r2SCAN predicts that an In atom (bonded to 6 O at 2.08 to 2.34 Å) in a-In-Zn-O (cation ratio In:Zn = 2:1) (pristine, quenched model 5) (remark: such values missed their lab check, which had only other elements; a learned potential made the glass) has a ¹¹⁵In quadrupole coupling C_Q (eQV_zz/h) of 256 MHz and an EFG asymmetry parameter η of 0.68.
PBEsol on HSE06 geometries predicts that Rh replacing Ga (Rh<sub>Ga</sub>) in beta-Ga<sub>2</sub>O<sub>3</sub> (space group C2/m, #12) (charge +2, spin 1, on the Ga site with 6 O at a mean 2.00 Å, about Cs symmetry, nucleus: Ga with 4 O at 1.81 to 1.91 Å, 3.41 Å from the atom with the most spin, mean of 2 alike) (remark: the isotropic part lacks core polarization) has a ⁶⁹Ga isotropic hyperfine coupling of -12.0 MHz and an axial hyperfine coupling constant b of ⁶⁹Ga (with A∥ = a + 2b) of 0.91 MHz.